DFT results

A Zn atom (with a share of the trapped electrons; neighbours O at 1.97, 1.98 and 2.10 Å; nearest metal Ga at 2.34 Å; 3.58 Å from the defect) at interstitial H (charge -1; as a hydroxyl; nearest metals In at 2.5 Å, Ga at 2.6 Å, In at 2.8 Å, In at 2.8 Å and Zn at 2.9 Å) in a-InGaZnO4 (low density, 5.53 g/cc) was studied in LAK ΔSCF on r2SCAN geometries (remark: not checked against measurements; a learned potential made the glass; it may ionize in a larger cell; metals trap two of the electrons, and in HSE06 such forms are almost never as stable as charge +1; without the cell's charged background, about 0.2 eV higher per unit of positive charge), where its core-level Zn 2p binding-energy shift (relative to its element's mean in the defect-free film) equals -0.31 eV.
A Zn atom (with a share of the trapped electrons; neighbours O at 1.97, 1.97 and 2.01 Å; nearest metal Zn at 2.51 Å; 5.08 Å from the defect) at an O vacancy holding one H (charge -1; as H on metal; the missing O was bonded to 4 Zn; nearest metals Zn at 1.8 Å, Zn at 1.8 Å, Zn at 2.2 Å, Zn at 2.7 Å and Zn at 3.3 Å) in amorphous Ga-Zn oxide (Ga:Zn = 1:5) was studied in LAK ΔSCF on r2SCAN geometries (remark: not checked against measurements; a learned potential made the glass; metals trap two of the electrons, and in HSE06 such forms are almost never as stable as charge +1; without the cell's charged background, about 0.2 eV higher per unit of positive charge), where its core-level Zn 2p binding-energy shift (relative to its element's mean in the defect-free film) equals -0.53 eV.
A Zn atom (neighbours O at 1.98, 2.06, 2.08 and 2.32 Å; H at 1.71 Å; nearest metal Zn at 2.82 Å; 1.71 Å from the defect) at interstitial H (charge -1; as H on metal; nearest metals Zn at 1.7 Å, Zn at 1.8 Å, In at 2.7 Å, Zn at 2.7 Å and Zn at 2.9 Å) in indium zinc oxide (amorphous, 1 In per 3 Zn) was studied in r2SCAN ΔSCF (remark: not checked against measurements; a learned potential made the glass; usually not the lowest form at this charge; without the cell's charged background, about 0.2 eV higher per unit of positive charge), where its core-level Zn 2p binding-energy shift (relative to its element's mean in the defect-free film) equals 0.13 eV.